Within r²SCAN+rVV10, TlAgGa₂Cl₈ (R3̄) is found to have a shortest Ga–Cl distance of 2.18 angstrom, a shortest Ag–Cl distance of 2.74 angstrom and a shortest Tl–Cl distance of 3.49 angstrom.
Sr₈AuAs₅ (I4̄) was studied in r²SCAN+rVV10, where its shortest Sr–As distance equals 3.07 angstrom and its shortest Sr–Au distance equals 3.25 angstrom.
Ag₂BeSiS₄ (I4̄) was studied in r²SCAN, where its shortest Be–S distance equals 2.12 angstrom, its shortest Si–S distance equals 2.14 angstrom and its shortest Ag–S distance equals 2.55 angstrom.
Within r²SCAN+rVV10, Tl2SnCl5F (I4mm) is found to have a shortest Sn–F distance of 1.97 angstrom, a shortest Sn–Cl distance of 2.42 angstrom and a shortest Tl–Cl distance of 3.41 angstrom.
WFeNiIr (I4̄m2) was studied in r²SCAN, where its shortest Ni–Ir distance equals 2.63 angstrom and its shortest W–Fe distance equals 2.63 angstrom.
CuZnF4 (C2/c) was studied in r²SCAN+U, where its shortest Cu–F distance equals 1.91 angstrom and its shortest Zn–F distance equals 1.95 angstrom.
Within r²SCAN, Y₂Ni₃Ga (P6₃/mmc) is found to have a shortest Ni–Ga distance of 2.53 angstrom and a shortest Y–Ni distance of 2.93 angstrom.
FrLiMgTe₂ (I4̄m2) was studied in r²SCAN+rVV10, where its shortest Li–Te distance equals 2.81 angstrom, its shortest Mg–Te distance equals 2.81 angstrom and its shortest Fr–Te distance equals 4.04 angstrom.